- Al5Co2Hf (I4/mmm, tetragonal), Mn_Co, 1/8 substitution: hybrid DFT (HSE06) (remark: doubtful: the cell isn't fully relaxed) DOS near E_F (about ±0.4 eV) 0.221 states/eV per atom, spin polarisation in the vicinity of the Fermi level -8.18 %, total spin moment per cell 10.9 μ_B, maximum local spin moment 3.860 μ_B